Simulation summary

| compound | space group | system | theory | remark | result |
|---|---|---|---|---|---|
| rhombohedral BiFeO₃ | R3c | scandium atom occupying an iron lattice site, 1 in 8 | PBEsol+SOC | - | net spin moment of the cell 4.989 μB; largest spin moment on one atom 3.742 μB; largest orbital moment on one atom, in size 0.026 μB |
| tetragonal SiS₂ | I4̄2d | iron atom occupying a silicon lattice site, 25% Fe | LAK | doubtful: it relaxed to a cell whose proportions differ from the given one's by over 8% | net spin moment of the cell 4 μB; largest spin moment on one atom 3.508 μB |
| trigonal HfVBr₆ | P3̄1m | selenium atom occupying a bromine lattice site, 1 in 18 | HLE16 | doubtful | net spin moment of the cell 8.001 μB; largest spin moment on one atom 2.924 μB |
| orthorhombic LaLu₂TaO₇ | Cmcm | titanium atom occupying a tantalum lattice site, 1 in 4 | r²SCAN+D3(BJ) | doubtful: the moment doesn't fit the electron count, so bands are partly filled on this k-mesh | net spin moment of the cell 0.693 μB; largest spin moment on one atom 0.071 μB |
| tetragonal Ba₃SiO₅ | I4/mcm | cobalt atom occupying a silicon lattice site, 1 in 4 | r²SCAN+rVV10 | - | net spin moment of the cell 5 μB; largest spin moment on one atom 3.008 μB |
| Sr2FeAlO6 | P4/mmm | neutral Sr vacancy, 40-atom cell | r2SCAN | doubtful | net spin moment of the cell 17.68 μB |
| tetragonal Hf₃FePt₁₂ | P4/mmm | neutral platinum-on-hafnium antisite (site 1 of 2), 32-atom cell | r²SCAN+rVV10 | doubtful | net spin moment of the cell 10.63 μB |
| stannite Cu₂HgGeS₄ | I4̄2m | palladium atom occupying a copper lattice site, 1 in 8 | HSE06 | doubtful | net spin moment of the cell 1 μB; largest spin moment on one atom 0.447 μB |
| monoclinic Mg₃Cd₂Zn₃Se₈ | Pm | antimony atom occupying a selenium lattice site (site 7 of 8), 1 in 16 | PBEsol | doubtful: the moment doesn't fit the electron count, so bands are partly filled on this k-mesh | net spin moment of the cell 0.774 μB; largest spin moment on one atom 0.253 μB |
| monoclinic BaSrSn₂Se₄ | P2/m | silver atom occupying a tin lattice site (site 1 of 2), 1 in 8 | HSE06 | doubtful | net spin moment of the cell 0.000 μB; largest spin moment on one atom 0.000 μB |
| orthorhombic MgVO₃ | Cmcm | phosphorus atom occupying a magnesium lattice site, 1 in 6 | PBEsol | - | net spin moment of the cell 7 μB; largest spin moment on one atom 1.534 μB |
| rhombohedral Ga₇AlAsSb₇ | R3m | neutral antimony-on-gallium antisite (site 6 of 7), 48-atom cell | r2SCAN | doubtful | net spin moment of the cell 0.125 μB; largest spin moment on one atom 0.029 μB |